Computed values

* Y₂SiGe (Amm2, #38): r²SCAN D_calc 5.206 g/cm³, avg. NN distance r_NN 2.776 Å, Si–neighbour distance averaged over the 2 closest atoms 2.588 Å, Ge–neighbour distance averaged over the 2 closest atoms 2.588 Å
* Ti₂Pt (I4/mmm, #139): GGA-PBEsol Debye temperature derived from elastic moduli 368.6 K
* HfZr₃Pd₂ (P4mm, #99): GGA-PBEsol mean atomic volume 19.3 A^3/atom
* TiSi3C4 (P3m1), +1.6% uniaxial strain along [0001]: r²SCAN mean strain normal to the load axis -0.216 %
* HCl (P6₃mc, #186): DFT-LDA lowest zone-center optical phonon frequency (negative if imaginary) -305.4 1/cm
* La₂PtPdP₂ (P6̄m2, #187), +1% (0001) biaxial strain: HSE lowest zone-center optical phonon frequency (negative if imaginary) 74.27 1/cm
* TiMoC (P31m, #157): MS1 theoretical band-gap energy 0.00 eV
* Sr2CoAuP2 (P-6m2): GGA-PBEsol lattice parameter along the a axis 4.078 Å, c lattice constant 8.768 Å, D_calc 6.484 g/cm³, avg. NN distance r_NN 2.616 Å
* Cs₄RbCuO₂Te (P4/mmm, #123), +3.38% shear, axes [110] and [001]: r²SCAN (remark: without LO-TO splitting) ω_max(Γ) 609 1/cm
* AgZn₂AlS₄ (I4̄2m, #121): GGA-PBEsol (remark: without LO-TO splitting) ω_max(Γ) 441 1/cm
* Ba₂SrCa₇Mg₂ (I4mm, #107): r²SCAN (remark: without LO-TO splitting) ω_max(Γ) 191 1/cm
* K₂SrCdBiSb (I2₁2₁2₁, #24), lattice parameters set to K₂CaCdBiSb values: r²SCAN (remark: without LO-TO splitting) ω_max(Γ) 170 1/cm
* Ti₂W₃ (R3̄m, #166), +3% (0001) biaxial strain: HSE theoretical band-gap energy 0.00 eV
* In₂GaP₂Sb (P1, #1): PET-OMAD-S (machine-learned potential) ω_max(Γ) of the simulation cell 340.7 1/cm
* ScGe₂SbS₅ (Cm, #8): optB88-vdW mean atomic volume 23.5 A^3/atom
* CuAsTe (Pmn2₁, #31): r²SCAN mean atomic volume 21.4 A^3/atom
* Zn₃Al (C2/m, #12), -1% (010) biaxial strain: GGA-PBEsol (remark: doubtful: the k-mesh, or the interpolation on it, may be too coarse) mean atomic volume 14.7 A^3/atom
* Ta2NbS6 (Cm): HSE06+D3(BJ) density of states N(E) averaged over approximately E_F ± 0.4 eV 0.541 states/eV per atom, ω_max(Γ) of the simulation cell 420.8 1/cm, mixing enthalpy with respect to R3m TaS₂ and R3m NbS₂ -1.155 meV per atom
* La₂HfN (Immm, #71): HSE formation energy -0.76 eV atom⁻¹
* Ga7P3Bi2Sb2 (R3m), on the lattice of In7P3Bi2Sb2: r²SCAN avg. NN distance r_NN 2.643 Å, average nearest-neighbor distance at the 4-coordinate Ga site 2.748 Å
* TiVNi (I4mm, #107), lattice parameters set to TiNbNi values: r2SCAN+rVV10 resistivity–mean free path product in the basal plane 13.16 10⁻¹⁶ Ω m², ρλ along the c-axis 17.77 10⁻¹⁶ Ω m²
* Al₈P₄As₃Sb (P3m1, #156), [112̄0] axis strained uniaxially by -2.25%: GGA-PBEsol lowest zone-center optical phonon frequency (negative if imaginary) 32.38 1/cm
* TaTiSiC₃ (P3m1, #156): vdW-DF2 density of states N(E) averaged over approximately E_F ± 0.2 eV 0.394 states/eV per atom
* BeOsPb (I4mm, #107): N12 formation energy 0.36 eV atom⁻¹
* HfV2C2N (P3m1): r²SCAN mean atomic volume 10.0 A^3/atom
* WIr (Cmmm, #65): HISS+SOC theoretical band-gap energy 0.00 eV
* AgBTe₂ (C2/m, #12): GGA-PBEsol Debye temperature derived from elastic moduli 197.4 K
* SrSnSO₆ (P312, #149): PBEsol+D3(BJ) hole effective mass m_h* harmonically averaged over directions 4.034 m0
* LaInSe₂ (Pmn2₁, #31): r²SCAN average electron effective mass 2.24 m0
* Hg3MgSe4 (R3m): GGA-PBEsol C44 12.24 GPa, Poisson's ratio ν_H in the Hill approximation 0.371, isotropic aggregate V_P 3.149 km s⁻¹, polycrystalline transverse sound velocity 1.427 km s⁻¹, Debye temperature derived from elastic moduli 157.4 K
* HfO2 (Pca21), -1% uniaxial strain along [010]: DD-RSH-CAM theoretical band-gap energy 7.06 eV [measured: unstrained HfO2 (monoclinic, P21/c): band gap 5.7 eV]
* BaAlGaSe4 (Ama2), -3% uniaxial strain along [001]: GGA-PBEsol lowest zone-center optical phonon frequency (negative if imaginary) 28.54 1/cm, average electronic part of the relative permittivity 5.943, static refractive index n(0) averaged over directions 2.438